First-principles data

Compound, Space group, System, Method, Remark, Result
FeIr7, Fm-3m, at 5 GPa, HISS, not the ground state; without LO-TO splitting, ω_max(Γ) 228 cm-1
Hg2SeTe, R3m, (11-20) in-plane biaxial strain of +4.5%, GGA-PBEsol, without LO-TO splitting, ω_max(Γ) 152 cm-1
RhPt2Zn4, I4/mmm, -, AM05, doubtful: it includes the strain energy of another functional's geometry, formation energy -0.4 eV per atom
Ti4CO, P2/m, -, vdW-DF2, -, V/N 13 Å^3/atom
Na2Be2AsP, C2/m, -, r2SCAN meta-GGA, -, ε∞ (isotropic average) 6.798; polarization-averaged long-wavelength refractive index 2.607
CaMgZn2Al2, P-3m1, -, r2SCAN meta-GGA, -, formation energy -0.2 eV per atom
BaMn2PAs, I4mm, -, r2SCAN meta-GGA, doubtful; without LO-TO splitting, ω_max(Γ) 350 cm-1
Ga2STe2, Imm2, external pressure of 2 GPa, r2SCAN meta-GGA, -, cell parameter a 4.079 angstrom; lattice constant b 11.89 angstrom; c-axis lattice parameter 5.643 angstrom; ρ 5.180 g/cm^3; mean nearest-neighbour distance 2.380 angstrom; shortest Te–X distance (X in the first shell) 2.619 angstrom